DFT results

crystal  space group  theory  relative mass taken up as H2 in the first step [%]
Ni2Sc6Si  P-62m  DFT (r2SCAN)  0.16